When the (0001) surface of dhcp cobalt [P6_3/mmc, no. 194] (4.0 Å film) is calculated with r2SCAN, the magnetic moment is 1.80 Bohr magnetons per atom. We ran PBE on a (110)-cut slab of FeCo (about 12 Å thick) and found that its magnetic moment is 2.20 Bohr magnetons per atom. We ran PBEsol on the (110) surface of CoFe2Mn [P4mm, no. 99] (7.9 Å film) and found that its magnetic moment is 2.06 Bohr magnetons per atom. We ran r2SCAN on L12 Pd3Fe and found that its magnetic moment is 1.10 Bohr magnetons per atom. Measurements on it find a saturation moment per atom of 1.09 μB (Cu3Au type, 0 K, ordered state). We ran RPBE on the (001) surface of bcc iron [Im-3m, no. 229] (8.5 Å film) and found that its magnetic moment is 2.70 Bohr magnetons per atom. When PaS2 [Fm-3m, no. 225] is calculated with r2SCAN, the magnetic moment is 0.33 Bohr magnetons per atom. When CoFeP [Pnma, no. 62] is calculated with r2SCAN, the magnetic moment is 0.71 Bohr magnetons per atom. We ran rVV10 on Mn2FeGe [Ama2] and found that its magnetic moment is 1.18 Bohr magnetons per atom. When the (11-20) surface of CoRh [P-6m2, no. 187] (8.0 Å film) is calculated with RPBE, the magnetic moment is 1.36 Bohr magnetons per atom. When the (10-10) surface of FeCrSb2 [P-3m1, no. 164] (3.4 Å film) is calculated with PBEsol, the magnetic moment is 1.46 Bohr magnetons per atom. When the (10-10) surface of RuCo [P-3m1] (6.9 Å film) is calculated with PBEsol, the magnetic moment is 0.85 Bohr magnetons per atom. We ran rev-vdW-DF2 on an atomically thin sheet of MnCrP2S6 [C2, no. 5] (2 layers) and found that its magnetic moment is 0.70 Bohr magnetons per atom. When an atomically thin sheet of nickel phosphorus trisulfide is calculated with r2SCAN (remark: not the ground state), the magnetic moment is 0.40 Bohr magnetons per atom. When an atomically thin sheet of NiMnCl2I2 [Cm, no. 8] (1 layer) is calculated with LDA, the magnetic moment is 1.11 Bohr magnetons per atom. We ran vdW-DF-cx on the (111) surface of L12 FeNi3 (6.1 Å film) and found that its magnetic moment is 1.26 Bohr magnetons per atom. When Co2Ru [C2/m, no. 12] is calculated with r2SCAN, the magnetic moment is 1.20 Bohr magnetons per atom. We ran LDA (VWN) on an atomically thin sheet of chromium tribromide [R-3, no. 148] (2 layers) and found that its magnetic moment is 0.75 Bohr magnetons per atom. When a (110)-cut slab of magnesium oxide (about 14 Å thick, with Ni for the outermost Mg) is calculated with PBE, the magnetic moment is 0.22 Bohr magnetons per atom. We ran PBEsol on CuCo5 [Cm, no. 8] and found that its magnetic moment is 1.36 Bohr magnetons per atom. When a sheet of NbVS2Se2 is calculated with RPBE (remark: doubtful), the magnetic moment is 0.24 Bohr magnetons per atom. When the (101) surface of tetrataenite (FeNi) (6.2 Å film) is calculated with revPBE, the magnetic moment is 1.73 Bohr magnetons per atom. We ran B3LYP on an atomically thin sheet of ZnMnCl4 [C2/m, no. 12] (1 layer) and found that its magnetic moment is 0.83 Bohr magnetons per atom. We ran LDA on Ti2NiCoO6 [R3, no. 146] and found that its magnetic moment is 0.50 Bohr magnetons per atom. We ran r2SCAN on Co2W [Fd-3m, no. 227] and found that its magnetic moment is 1.31 Bohr magnetons per atom.